Calculated properties

When interstitial H near the interface of SiO2 on relaxed Si0.25Ge0.75(001) (1.0 Å into the amorphous SiO2 from interface 2, bonded to 1 Ge + 1 Si at charge +1, bonded to 1 Si at charge -1) is calculated with HISS (remark: one site in one model; a metastable level in HSE06; its depth differs with its charge; the same calculation in HSE06 missed its lab check), the transition level above valence band of Si0.25Ge0.75 (0/-1) is 0.68 eV.